Computed values

Ti2AlC (space group P63/mmc), Au migration by the interstitial mechanism by DFT-r2SCAN (remark: not checked against measurements) => barrier to migration parallel to the (001) plane 0.31 eV, upper bound on the barrier to 3D long-range migration, E$_m$ 8.89 eV, transition-state solution energy of Au, highest saddle, vs. elemental bulk Au 0.42 eV